We ran r2SCAN ΔSCF on HSE06 geometries on an Al atom (bonded to 3 O at 1.81 to 1.96 Å and 1 Al at 2.66 Å; 1.3 Å from the defect's centre; 4.6 Å into the amorphous Al2O3 from the interface) at an O vacancy (charge 0; 3.8 Å into the amorphous Al2O3 from the interface) in a stack of Al2O3 on (001) silicon (remark: atoms' shifts narrowly missed their lab check; one small model of the interface; includes a wider rearrangement of the stack; the frozen core made Al's shifts 12% off in test molecules) and found that its Al 2p binding energy shift relative to the average inside the defect-free amorphous Al2O3 is -0.79 eV.

When a Ti–Zn defect pair (Ti_Al–Zn_Al) in AlN (defect charge of 0) is calculated with r2SCAN, the N Bader charge (one atom, 1.2 Å from the defect center) is -1.95 e, the N Bader charge (one atom, 2.1 Å from the defect center) is -2.16 e, the average net Bader charge of 2 nitrogen atoms at a distance of 2.5 Å from the defect centre is -2.25 e, the average net Bader charge of 2 nitrogen atoms at a distance of 3.1 Å from the defect centre is -2.16 e, the N Bader charge (one atom, 3.4 Å from the defect center) is -2.25 e and the average net Bader charge of 2 aluminum atoms at a distance of 3.9 Å from the defect centre is 2.41 e.

When a Si atom (bonded to 3 Cl and Si, and to 2 O of the surface) of intact adsorbed Si2Cl6 on pristine (001) facet of m-HfO2 (adsorption density 0.95 nm⁻²) is calculated with HSE06 ΔSCF on r2SCAN+rVV10 geometries (remark: not checked against measurements; the surface is metastable, as it has a lower form; at best metastable, as a reacted form is lower), the Si 2p3/2 binding energy shift relative to Si bonded to 3 Cl and Si in gas-phase Si2Cl6 is -1.44 eV.

When dissociation of adsorbed SiBr2Cl into SiBrCl* and Br* on Si-terminated Mo5Si3(110) is calculated with RPBE//rev-vdW-DF2 (remark: not checked against measurements), the reaction energy E_rxn, non-interacting separate adsorbates is -0.98 eV.

We ran r2SCAN+rVV10 on r2SCAN geometries on (111) cleavage with Al replacing Cu atoms at the fracture plane in Cu (space group Fm-3m, cubic) (Al coverage 2.01 atoms nm⁻² or 1 per 9 primitive 1×1 cells, no net cell charge, cleavage through a 2.06 Å interlayer gap) (remark: not checked against measurements) and found that its relaxed cleavage energy (sum over both faces) is 3.65 J m⁻².

When the gas-phase dissociative electron attachment e⁻ + La(OH)(OEt)2 → La(OEt)2⁻ + OH is calculated with B2GP-PLYP-D3(BJ)//ωB97X-D3(BJ) (remark: not checked against measurements), the thermochemical threshold E_th(0 K) is 4.48 eV.

We ran PBEsol on r2SCAN geometries on Sc substituting for Zr (Sc_Zr) in ZrN (space group Fm-3m, cubic) (rich limits from the elemental reference phases or the onset of spontaneous vacancy formation, neglecting secondary compound phases) (remark: not checked against measurements) and found that its Sc impurity formation energy in the Zr-rich limit, referenced to bulk Sc is -0.97 eV and its Sc impurity formation energy in the N-rich limit, referenced to bulk Sc is -3.94 eV.

When tin-doped P6₃mc InN with 1.39% substitution on the indium sublattice (4.5×10²⁰ dopant atoms/cm³) (neutral dopants in a periodic supercell, undoped r2SCAN lattice parameters, without SOC) is calculated with TASK on r2SCAN geometries (remark: not checked against measurements), the ΔE_V on doping (host-core aligned) is -0.025 eV, the fraction of spectral weight preserved at the valence band edge is 99 %, the atom-projected weight of Sn at the valence band edge E_V is 0.1 %, the E_C(doped) − E_C(undoped) with the host cores aligned is -0.058 eV, the unfolded spectral weight of the conduction band minimum is 99 % and the Sn contribution to the conduction band minimum is 0.9 %.

We ran r2SCAN on an O atom (bonded to 4 Zn; 2.91 Å from the defect) at an O vacancy holding one H (charge -1; as H on metal; the missing O was bonded to 1 In and 3 Zn; nearest metals Zn at 1.6 Å, Zn at 1.9 Å, In at 2.1 Å, Zn at 2.5 Å and Zn at 3.1 Å) in amorphous indium zinc oxide with an atomic In:Zn ratio of 1:5 (remark: not checked against measurements; a learned potential made the glass; it may ionize in a larger cell; metals trap two of the electrons, and in HSE06 such forms are almost never as stable as charge +1; without the cell's charged background, about 0.2 eV higher per unit of positive charge; with the core hole its sign may differ) and found that its initial-state contribution to the O 1s binding energy shift from the average over O atoms in the defect-free film is -0.32 eV and its initial-state contribution to the O 1s binding energy shift, referenced to the same atom with no defect present is -0.06 eV.

When a perovskite (BaTiO3)_8 cell with Gd occupying 2 of the Ba positions and 1 more left vacant (most stable ordering identified (P4mm), optimized at zero stress) is calculated with r2SCAN+rVV10 (remark: not checked against measurements; functionals give different forms of the perovskite cell), the max. O displacement from ideal site is 0.38 Å.

We ran PBEsol on r2SCAN geometries on vacancy-assisted Sn migration in RuSi (space group Pm-3m, cubic) (substitutional on the Si site, paired with a Si vacancy, chemical potentials limited by the elemental phases or spontaneous vacancy formation, competing compounds neglected) (remark: the same calculation in r2SCAN missed its lab check; diffusion in real samples may be far faster) and found that its activation energy of diffusion with equilibrium vacancies, Ru-rich is 2.23 eV and its activation energy of diffusion with equilibrium vacancies, Si-rich is 3.15 eV.

When fcc Rh Σ7 (321)[-111] symmetrical tilt boundary containing Ta (areal solute density 1/0.81 nm⁻²) is calculated with RPBE (remark: only its sign in r2SCAN was checked against measurements), the Rice-Wang ΔW_sep per solute, most favorable free-surface site on either side of the fracture (< 0 embrittling) is -0.24 eV.

We ran RPBE on r2SCAN geometries on one impact of a neutral 25 eV Xe atom on H-terminated Si(100)-(2×1) (one H per dimer atom) (impinging normally, impact parameters 1.92 Å (Si, 1.2 Å below the top) and 0.14 Å (Si, 2.5 Å below the top), slab 0 K, at the peak-force instant for the projectile) (remark: not checked against measurements; one trajectory, not a mean) and found that its relative potential energy (reference: substrate at rest, projectile far from the surface) is 8.63 eV.

We ran r2SCAN+rVV10 on CuInP2Se6 (monolayer, CuInP2S6-type) (at -1% biaxial strain, uniform polarization reversal at fixed lattice, starting with the dipole pointing up, s is the path length over all atoms) (remark: not checked against measurements) and found that its vacuum-to-vacuum electrostatic potential step (top minus bottom, s = 0.28 Å) is 0.34 V, its vacuum-to-vacuum electrostatic potential step (top minus bottom, s = 0.55 Å) is 0.27 V, its vacuum-to-vacuum electrostatic potential step (top minus bottom, s = 0.83 Å) is 0.19 V, its vacuum-to-vacuum electrostatic potential step (top minus bottom, s = 1.1 Å) is 0.09 V and its vacuum-to-vacuum electrostatic potential step (top minus bottom, s = 1.39 Å) is 0.00 V.

When Ir impurity in WSi2 (space group I4/mmm, tetragonal) (rich limits from the elemental reference phases or the onset of spontaneous vacancy formation, neglecting secondary compound phases) is calculated with optB86b-vdW on r2SCAN geometries (remark: the same calculation in r2SCAN missed its lab check; may not be converged with the cell's size; this route is in doubt), the activation energy for W-vacancy-mediated diffusion at equilibrium under W-rich conditions, referenced to the most stable site is 8.92 eV, the Q (V_Si mechanism, equilibrium, W-rich, from the most stable site) is 2.63 eV, the Q (V_W mechanism, equilibrium, Si-rich, from the most stable site) is 8.00 eV and the activation energy for Si-vacancy-mediated diffusion at equilibrium under Si-rich conditions, referenced to the most stable site is 4.47 eV.

When Fe impurity in RhSi (space group Pnma, orthorhombic) (rich limits from the elemental reference phases or the onset of spontaneous vacancy formation, neglecting secondary compound phases) is calculated with optB86b-vdW on r2SCAN geometries (remark: the same calculation in r2SCAN missed its lab check; this route is in doubt), the activation energy for Rh-vacancy-mediated diffusion at equilibrium under Rh-rich conditions, referenced to the most stable site is 5.19 eV and the Q (V_Rh mechanism, equilibrium, Si-rich, from the most stable site) is 3.62 eV.